DFT results

When Mg2ZnSe2S (Cmc2_1) is calculated with DFT-r2SCAN, the κ_L along a at 300 K (BTE, r2SCAN) is 9.83 W m⁻¹ K⁻¹, the lattice thermal conductivity along the b axis at 300 K (BTE, r2SCAN) is 10.78 W m⁻¹ K⁻¹, the lattice contribution to the c-axis thermal conductivity at 300 K from Boltzmann transport theory at the r2SCAN level is 11.18 W m⁻¹ K⁻¹, the MFP below which phonons contribute 50% of κ_lat at 300 K (r²SCAN, BTE) is 144.4 nm, the r2SCAN-BTE orientationally averaged lattice thermal conductivity at 300 K in the isotopically pure limit is 11.01 W m⁻¹ K⁻¹ and the four-phonon scattering fraction for heat-carrying modes at 300 K from the Boltzmann transport equation with r2SCAN is 10.9 %.
We ran DFT-r2SCAN on AgCdGaTe3 (Cm) and found that its E_form is -0.40 eV per atom.
We ran DFT-r2SCAN on Er2CuGe4O12 (P-1) (remark: 4f moments left out; the magnetic order is undecided) and found that its magnetization M is 0.00 Bohr magnetons per atom.
We ran DFT-PBEsol on La3MgN (211) (Pm-3m) and found that its work function is 2.59 eV.
We ran r2SCAN's bands fitted to HSE06's (with spin-orbit coupling) on Cd5TeS4 (I-4m2) and found that its E_g used (HSE06+SOC) is 1.16 eV.
When Zr2GeTe (R3m) is calculated with DFT-r2SCAN, the shear modulus is 59 GPa and the Young's modulus (Y) is 148 GPa.
We ran DFT-r2SCAN on K2NiF4-type Sr2FeO4 (110) and found that its surface energy is 0.82 J/m2.
We ran r2SCAN+rVV10 on HfTaFe4 (01-13) (P-3m1) and found that its surface energy is 3.04 J/m2.
We ran Meep, on r2SCAN on PtCd (P4/mmm) and found that its WGP extinction ratio at 365 nm is 22.1 dB and its wire-grid transmission for the passed polarisation at 365 nm is 65 %.
When chalcopyrite ZnSiAs2 (I-42d) is calculated with PBEsol, with HSE06's band energies, the electron weighted mobility μ_w (mobility × DOS mass^(3/2)) is 190 cm² V⁻¹ s⁻¹ and the μ_e along c is 270 cm² V⁻¹ s⁻¹.
We ran r2SCAN+U+rVV10 on Ruddlesden-Popper Ca4Ti3O10 and found that its bulk modulus K is 174 GPa.
When TlBi2Te (310) (P4/mmm) is calculated with r2SCAN+rVV10 (remark: perhaps lowered by a distortion), the surface energy is 0.38 J/m2.